DFT results

According to r²SCAN, tellurium at the chlorine position in FrCdCl₃ (space group P6₃/mmc, no. 194) (1 out of 18) has an energy of substitution of 2.99 eV.
At the r2SCAN+rVV10 level, sulfur at the arsenic position (site 4 of 4) in In₂GaPAs₂ (space group Pm, no. 6) (1 out of 8) (remark: doubtful) shows an energy of substitution of -0.21 eV.
According to PET-OMAD-S (machine-learned potential), rhenium at the gold position (next to 10 Au and 2 Sn) in Au₅Sn (space group R32, no. 155) (1 out of 20) has an energy of substitution of 2.29 eV.
At the r²SCAN level, Cd substituting for In in Y2ScInN4 (space group C2/m) (1 in 4) shows an energy of substitution of 1.69 eV.